| crystal | space group | case | functional | remark | surface formation energy [J m-2] |
|---|---|---|---|---|---|
| In2Ga3P2Sb3 | Cm | (010) surface, 8.5 Å film | DFT-PBEsol | - | 0.52 |
| ordered PbS0.2Se0.6Te0.2(010) slab | Cm | 4.3 Å thick layer | DFT-PBEsol | - | 0.27 |
| MnIr2Te6(010) slab | C2/m | 4.0 Å thick layer | DFT-PBEsol | - | 0.78 |
| MgCN2(10-10) slab | R-3m | 5.6 Å thick layer | DFT-HSE06 | doubtful: it includes the strain energy of another functional's geometry | 1.08 |
| delafossite AlCuO2(11-20) slab | R-3m | 5.7 Å thick layer | PET-OMat-S (machine-learned potential) | - | 1.22 |
| In4PtSc5(110) slab | P4/mmm | 9.2 Å thick layer | HSE12s | doubtful: it includes the strain energy of another functional's geometry | 1.01 |
| PtPd2Au | C2/m | (11-20) surface, 4.2 Å film | DFT-HSE06 | doubtful: it includes the strain energy of another functional's geometry | 1.59 |
| ZnCd2S3(100) slab | Pmn2_1 | 8.0 Å thick layer | DFT-HSE06 | - | 0.39 |
| Al5Ir4Ta(101) slab | P4/mmm | 8.7 Å thick layer | r2SCAN+SOC | doubtful: it includes the strain energy of another functional's geometry | 2.75 |
| Ti3VFe4 | P4/mmm | (110) surface, 4.1 Å film | DFT-r2SCAN | doubtful: it includes the strain energy of another functional's geometry | 2.44 |
| IrTi3(010) slab | Immm | 4.4 Å thick layer | DFT-PBEsol | - | 2.17 |
| ZnTiZr4(110) slab | P4/mmm | 8.7 Å thick layer | SG4 | doubtful: it includes the strain energy of another functional's geometry | 1.73 |
| La4YGa5 | P4/mmm | (101) surface, 3.6 Å film | DFT-PBEsol | - | 1.19 |
| RhIrMg4Ge2(11-20) slab | P-6m2 | 4.3 Å thick layer | PET-OMat-S (machine-learned potential) | - | 0.98 |
| InNi2La(11-20) slab | P6_3/mmc | 11.0 Å thick layer | DFT-PBEsol | - | 1.25 |
| WNb2Si2(100) slab | P4/mbm | 6.6 Å thick layer | r2SCAN+SOC | - | 2.51 |
| In4AgZr5(110) slab | P4/mmm | 8.8 Å thick layer | optB88-vdW | doubtful: it includes the strain energy of another functional's geometry | 1.46 |
| Co2Pt5Ni3 | C2/m | (100) surface, 8.1 Å film | DFT-r2SCAN | - | 2.29 |
| BaLaBi | I4/mmm | (100) surface, 9.9 Å film | DFT-r2SCAN | - | 0.60 |
| BiSnIn(11-20) slab | P3m1 | 3.4 Å thick layer | SevenNet-l3i5 (machine-learned potential) | - | 0.28 |
| Cr4V5(100) slab | I4/mmm | 8.7 Å thick layer | MACE-MPA-0 (machine-learned potential) | - | 3.48 |
| PdPtBa2(010) slab | P2_1/m | 4.6 Å thick layer | DFT-PBEsol | - | 0.53 |
| ordered In0.5Ga1.5NSb(010) slab | Cm | 9.5 Å thick layer | DFT-PBEsol | - | 0.34 |
| La3Zn2Ga | Cmmm | (100) surface, 5.2 Å film | DFT-r2SCAN | - | 0.86 |